Crystal	Symmetry	Case	Method	Remark	Result
Ba3MgAg2	P4/mmm	-	DFT-HSE06	-	N(E) within ~0.4 eV of EF 0.805 states/eV per atom
Co₂HfCSi	Cmcm, no. 63	-	HSE12s	-	N(E) within ~0.4 eV of EF 0.520 states/eV per atom
SrMg4Ge3	P4/mmm	-	rVV10	-	N(E) within ~0.4 eV of EF 0.197 states/eV per atom
A15 Ta₃Sn	-	Li substitutional on Sn (Li_{Sn}), 1 in 8	DFT-r2SCAN	-	N(E) within ~0.4 eV of EF 1.011 states/eV per atom
B11 TiAu	P4/nmm, no. 129	Sc substitutional on Au (Sc_{Au}), 1 in 16	TM	-	N(E) within ~0.4 eV of EF 0.724 states/eV per atom
LaAl₂Si₂	I4/mmm, no. 139	-	MN15-L	-	N(E) within ~0.4 eV of EF 0.468 states/eV per atom
η-carbide-type Ti₃Cu₃O	-	F substitutional on O (F_{O}), 1 in 4	DFT-HSE06	doubtful: the average over energy may be far from the value at the Fermi level itself, and can even change the other way	N(E) within ~0.4 eV of EF 0.646 states/eV per atom
CaLa₉Y₂	P4/mmm, no. 123	neutral interstitial Ca (Caᵢ), 24-atom cell	DFT-r2SCAN	-	N(E) within ~0.4 eV of EF 1.200 states/eV per atom
YScSb2	R-3m	-	MS1	-	N(E) within ~0.4 eV of EF 0.156 states/eV per atom
Sc₃Cu₄Ge₄	C2/m, no. 12	Mn substitutional on Sc (Mn_{Sc}) (6-fold site), 1 in 9	HSE12s	-	N(E) within ~0.4 eV of EF 0.199 states/eV per atom; spin polarisation in the vicinity of the Fermi level 6.33 %; net spin magnetisation per cell 4.181 Bohr magnetons; largest single-site spin moment (m_max) 4.555 Bohr magnetons
NbIrNiZn	I-4m2	Pt substituting for Ni, 1 in 8	DFT-r2SCAN	doubtful: the average over energy may be far from the value at the Fermi level itself, and can even change the other way	N(E) within ~0.4 eV of EF 0.532 states/eV per atom
SrMg₅In₂	Immm, no. 71	-	MS2	-	N(E) within ~0.4 eV of EF 0.382 states/eV per atom